DFT results

formula  case  method  remark  result
β-Si3N4(0001) with 6.0 OH and 6.0 NH per nm²  reaction aniline → NHPh* + H* (by N-H scission, opening one of the surface's Si-N bonds), 1.50 nm² cell, gas at 10 Pa  transition-state theory on r²SCAN+rVV10  this method missed its lab check on sticking probabilities; the product can fall back, so it assumes a further step that takes 1 s; the slab has a lower form; with estimated vibrations  log10 of the net turnover frequency in s⁻¹ at 150 °C, neglecting competing reactions -26.6; log10 of the net turnover frequency in s⁻¹ at 250 °C, neglecting competing reactions -24.2; log10 of the net turnover frequency in s⁻¹ at 350 °C, neglecting competing reactions -22.6; log10 of the net turnover frequency in s⁻¹ at 450 °C, neglecting competing reactions -21.5
non-crystalline In-Zn oxide of metal composition In:Zn = 1:3  Zn atom (bonded to 4 O; 3.10 Å from the defect) at an O vacancy (charge 0; the missing O was bonded to 3 In and 1 Zn; nearest metals In at 2.0 Å, In at 2.0 Å, In at 2.7 Å, Zn at 2.7 Å and Zn at 2.9 Å)  LAK on r²SCAN geometries  such values missed their lab check; a learned potential made the glass; it may ionize in a larger cell  ⁶⁷Zn quadrupolar coupling constant C_Q -16.0 MHz